1. Y6CuZn5 (Immm, #71): DFT-r2SCAN formation energy per atom -0.35 eV/atom
2. SrRh4Sb2 (P42/mnm, #136): DFT-r2SCAN ε_2^inter(0.5 eV) 42, ε_2^inter(0.75 eV) 31, ε_2^inter(1 eV) 35, ε_2^inter(1.25 eV) 34, ε_2^inter(1.5 eV) 30, ε_2^inter(2 eV) 23
3. BiMnSn2Te5 (P21, #4): r2SCAN+rVV10 energy above hull (E_hull) 88 meV/atom, cohesive energy per atom 3.08 eV/atom, crystal density 6.63 g/cc, formation energy per atom including spin-orbit coupling -0.221 eV/atom
4. Ni3AlSi2 (P-3m1, #164): DFT-r2SCAN d_NN(Ni–Si) 2.36 angstrom, d_NN(Ni–Al) 2.44 angstrom
5. La2RuZn2 (C2/m, #12): DFT-r2SCAN ρλ along the worst axis 30.6 ×10⁻¹⁶ Ω m²
6. TaV2W3 (P4/mmm, #123): DFT-r2SCAN shear modulus 60.6 GPa, Young's modulus 169 GPa, Poisson's coefficient ν 0.39, crystal density 15.2 g/cc, bulk modulus of elasticity 256 GPa, universal elastic anisotropy (A_U) 0.46
7. Mg4NiSn (Immm, #71): DFT-r2SCAN unscreened intraband plasma energy 3.21 eV, lowest bare plasma energy over all polarisations 2.85 eV, energy of the lowest plasmon mode 12.29 eV, negative of the ratio of the real to the imaginary part of the permittivity at 633 nm 0.32, α_s (opaque sample) 34 %, fraction of daylight transmitted by a 10-nm-thick film 14 %
8. LaPt2In (R-3m, #166): DFT-r2SCAN ρλ along the worst axis 20.8 ×10⁻¹⁶ Ω m²
9. berryite Ag2Pb3Bi7Cu3S16: DFT-r2SCAN ⟨V_Bader⟩(Ag) 21.1 Å³, ⟨V_Bader⟩(Pb) 23.9 Å³, ⟨V_Bader⟩(Bi) 22.6 Å³, ⟨V_Bader⟩(Cu) 14.5 Å³, ⟨V_Bader⟩(S) 26.1 Å³
10. NaHSO4 (P21/c, #14): DFT-r2SCAN electron effective mass along the b axis 0.53 m₀, electron effective mass at 21° from [10−1] 0.56 m₀, electron effective mass at 13° from [101] 0.58 m₀
11. Mg3Mo2Al18 (Fd-3m, #227): DFT-r2SCAN volume-normalised absorption cross-section of a small spherical particle in water over 400–700 nm 8.3 μm²/μm³, volume-normalised absorption cross-section of a small spherical particle in water over 700–1350 nm 2.7 μm²/μm³
12. Cs2PbPoSe (P21/m): r2SCAN+rVV10 cesium 5p occupation number per atom 6.0, band center ε_5p − E_VBM of occupied Cs states -8.58 eV, lead 6s occupation number per atom 1.8, band center ε_6s − E_VBM of occupied Pb states -7.54 eV, lead 6p occupation number per atom 2.0, polonium 6p occupation number per atom 4.7